DFT results

When S2Sn2Te [C2/m, monoclinic] is calculated with DFT-LDA (remark: doubtful: the cell and its end members may not have kept one structure), the enthalpy of mixing ΔH_mix from the P-3m1 end members Sn2Te3 and Sn2S3 is 5.020 meV atom⁻¹.